DFT results

Sc3In2GaN6 (No. 5) by DFT (r2SCAN) (remark: doubtful: it includes the strain energy of another functional's geometry) -> energy relative to the composition-weighted average of ScInN2 and ScGaN2 in their C2 forms 13.67 meV/atom